Computed values

[DD-RSH-CAM] B-tantalum pentoxide, substitutional vanadium on the Ta site (remark: less sure for a partly filled d or f shell; this method missed its lab check): (−/0) acceptor level above the valence band = 2.28 eV, (−/0) acceptor level below the conduction band = 3.37 eV, (2−/−) double acceptor level above the valence band = 3.34 eV, (2−/−) double acceptor level below the conduction band = 2.31 eV, (3−/2−) triple acceptor level above the valence band = 5.12 eV, (3−/2−) triple acceptor level below the conduction band = 0.53 eV
[DFT-r2SCAN] an extra Al atom in amorphous AlN, charge +1, mean over cells' lowest sites (remark: a learned potential made the glass; an electronic state is unsure): Al Bader charge = 1.92 e, total magnetic moment = 0 μB
[DFT-PBEsol] cubic iridium [No. 225], isotropic in-plane tensile strain, (110) orientation, out-of-plane lattice spacing optimized (remark: not checked against measurements; in r2SCAN an instability sets in before the peak): ideal biaxial tensile strength σid (first peak in true stress) = 52.7 GPa, biaxial engineering strain at peak stress = 14 %
[ωB97M-V//ωB97X-D3(BJ)] gas-phase dissociation Si(nPr)Cl⁺ → Si(nPr) + Cl⁺ (remark: not checked against measurements): energy of dissociation at 0 K = 9.43 eV